## TiN(100) (clean surface), reaction RuCpEt(CO)2 → Ru(C5H5)(CO)2* + Et* (RuCpEt(CO)2 = dicarbonyl(cyclopentadienyl)(ethyl)ruthenium) at a full inhibitor layer of acetic acid (bound by AcOH → C2H3O2* + ½ H2; 5.6 per nm²), less one molecule per cell,, cell footprint 1.78 nm², gas pressure set to 10 Pa
transition-state theory on r2SCAN+rVV10 results
remark: not checked against measurements; with estimated vibrations
Arrhenius activation energy for reaction from the adsorbed state (250 °C): 1.63 eV
log10 of the prefactor of the reaction from the adsorbed state in s⁻¹ at 250 °C: 13.7
lg(k/s⁻¹) for the reaction starting from the adsorbed state, 250 °C: -2.0
log10 kr (reverse reaction, kr in s⁻¹) at 250 °C: 5.5
log10 of the forward turnover frequency in s⁻¹ at 250 °C, neglecting the reverse reaction: -4.9

## bare Cu(111), triisobutylaluminium adsorbed on a full inhibitor layer of aniline (bound by aniline → C6H6N* + ½ H2; 5.4 per nm²), 1.48 nm² cell
transition-state theory on r2SCAN+rVV10 results
remark: not checked against measurements; with estimated vibrations
lg(k_des/s⁻¹), molecular desorption, T = 150 °C: 12.7

## dried amorphous SiO2, with strained, exposed Si and 1.4 free OH per nm², methoxo(methyl)bis(methylcyclopentadienyl)hafnium adsorbed, 1.45 nm² cell
transition-state theory on r2SCAN+rVV10 results
remark: not checked against measurements; one patch of a glass that a learned potential made; the slab has a lower form
Arrhenius parameter Ea of molecular desorption at 250 °C: 1.98 eV
log10 of the prefactor of molecular desorption in s⁻¹ at 250 °C: 21.8
lg(k_des/s⁻¹), molecular desorption, T = 150 °C: -1.8
lg(k_des/s⁻¹), molecular desorption, T = 250 °C: 2.7
lg(k_des/s⁻¹), molecular desorption, T = 350 °C: 5.8
lg(k_des/s⁻¹), molecular desorption, T = 450 °C: 8.0

## amorphous HfO2 with 6.7 OH per nm², reaction O-[C3H9Si]* + ZrCp(NMe2)3 → O-Zr(C5H5)(NMe2)2* + [C3H9Si]NMe2 (ZrCp(NMe2)3 = (cyclopentadienyl)tris(dimethylamido)zirconium) at a full inhibitor layer of (dimethylamino)trimethylsilane (bound by SiMe3(NMe2) + H* → SiC3H9* + C2H7N; 2.5 per nm²), 1.19 nm² cell
r2SCAN+rVV10 results
remark: not checked against measurements; a higher saddle may lie on the way; from a constrained structure, not a true saddle; one patch of a glass that a learned potential made
apparent activation energy relative to the separated reactants: 2.04 eV
activation energy Ea referenced to the adsorbed state: 2.82 eV

## bare (110) face of tungsten, AlCl3 adsorbed on a full inhibitor layer of butanethiol (bound by BuSH → C4H9S* + ½ H2; 6.1 per nm²), less one molecule per cell,, cell footprint 1.48 nm², gas pressure set to 10 Pa
transition-state theory on optB88-vdW//r2SCAN+rVV10 results
remark: not checked against measurements; it binds more strongly between the inhibitors; the reference layer relaxed to a lower form; with estimated vibrations
log10 of the equilibrium fractional coverage of the molecular (non-dissociated) precursor state at 250 °C, ignoring its reactions: -7.4

## bare Ru(0001), H2 adsorbed on a full inhibitor layer of isopropanol (bound by iPrOH → C3H7O* + ½ H2; 3.8 per nm²), 1.57 nm² cell
transition-state theory on rev-vdW-DF2//r2SCAN+rVV10 results
remark: r2SCAN+rVV10 missed its lab check on layers' densities and losses; the adsorbed molecule has a nearly broken bond
Arrhenius parameter Ea of molecular desorption at 250 °C: 0.23 eV
lg(k_des/s⁻¹), molecular desorption, T = 150 °C: 12.1
lg(k_des/s⁻¹), molecular desorption, T = 250 °C: 12.6
lg(k_des/s⁻¹), molecular desorption, T = 350 °C: 12.9
lg(k_des/s⁻¹), molecular desorption, T = 450 °C: 13.2

## dimerized (100) face of Si0.5Ge0.5 (2×1 reconstruction, every dimer atom singly H-terminated), reaction Ge-H* + Si3H8 → Ge-SiH(SiH3)2* + H2, cell footprint 1.22 nm², gas pressure set to 10 Pa
transition-state theory on HSE06-D3(BJ)//r2SCAN+rVV10 results
remark: r2SCAN+rVV10 missed its lab check on sticking probabilities; one random arrangement of the alloy
Arrhenius activation energy for reaction from the adsorbed state (250 °C): 1.85 eV
lg(k/s⁻¹) for the reaction starting from the adsorbed state, 250 °C: -5.2
log10 kr (reverse reaction, kr in s⁻¹) at 250 °C: -10.2
base-10 logarithm of the reactive sticking coefficient, 250 °C: -16.5

## amorphous Si3N4 with 4.3×10¹⁴ cm⁻² NH2 and 4.3×10¹⁴ cm⁻² NH, H2O adsorbed on a full inhibitor layer of butanoic acid (bound by nPrCOOH + NH2* → C4H7O2* + NH3; 4.3 per nm²), cell footprint 1.16 nm², gas pressure set to 10 Pa
transition-state theory on optB88-vdW//r2SCAN+rVV10 results
remark: r2SCAN+rVV10 missed its lab check on layers' densities and losses; one patch of a glass that a learned potential made; the slab has a lower form
log10 of the equilibrium fractional coverage of the molecular (non-dissociated) precursor state at 250 °C, ignoring its reactions: -6.2

## amorphous Al2O3 surface with an OH density of 7.2 nm⁻², reaction C4H7O2* + H2 → nPrCOOH + H* at a full inhibitor layer of butanoic acid (bound by nPrCOOH + OH* → C4H7O2* + H2O; 4.5 per nm²), simulation cell cross-section 1.11 nm²
r2SCAN+rVV10 results
remark: one patch of a glass that a learned potential made; the reference surface relaxed to a lower form; the slab has a lower form
H–Al bond length of the newly formed bond in the product: 1.70 Å